Computed values

orthorhombic yttrium disulfide (YS2) in Immm by MACE-MPA-0 (machine-learned potential) → volume per atom 22.5 Å^3/atom